DFT results

Compound  Space group  Case  Theory  Result
GePdPtSi  #11  +0.5% biaxial strain parallel to (001)  DFT (PBE)  maximum first-shell bond length around germanium 2.985 Å; (001) out-of-plane strain -0.568 %
ordered TiNiGe0.25Si0.75  #6  under 12 GPa pressure  DFT (PBEsol)  maximum first-shell bond length around germanium 2.582 Å; relative volume change -5.621 %
GeSi3  Pm  -4.5% biaxial strain in the (001) plane  DFT (PBE)  maximum first-shell bond length around germanium 2.410 Å; (001) out-of-plane strain 2.087 %
Ge3Ni5  #15  under 10 GPa pressure  DFT (PBEsol)  maximum first-shell bond length around germanium 2.661 Å; relative volume change -4.746 %
Ge2SiN4  P21/m  +3% uniaxial strain along [001]  DFT (PBE)  maximum first-shell bond length around germanium 1.889 Å; average strain perpendicular to the loading direction -0.822 %
ordered Sn1.5Ge2.5C  #44  -  DFT (PBE)  maximum first-shell bond length around germanium 2.633 Å
ordered Ge1.5Si1.5N4  #9  +2% biaxial strain parallel to (010)  DFT (PBE)  maximum first-shell bond length around germanium 1.901 Å; (010) out-of-plane strain -1.354 %
ordered TiNbSi1.25Ge0.75  #6  uniaxial strain ∥ [100]: -0.75%  DFT (PBEsol)  maximum first-shell bond length around germanium 3.094 Å; average strain perpendicular to the loading direction 0.311 %